{"compound": "pristine ruthenium (0001) substrate", "system": "surface Ru atom (bonded to 9 Ru, and to F of the adsorbate; level with the adsorbate-free surface's top heavy atom) beside intact adsorbed CF2, areal coverage of 0.99 per square nanometer", "method": "PBEsol ΔSCF on r2SCAN+rVV10 geometries", "remark": "its lab check passed, but had no case like this", "Ru 3d5/2 XPS peak position on a Fermi-referenced binding-energy scale calibrated with one measured line [eV]": 279.71, "Ru 3d5/2 core-level shift with respect to the substrate line [eV]": -0.28}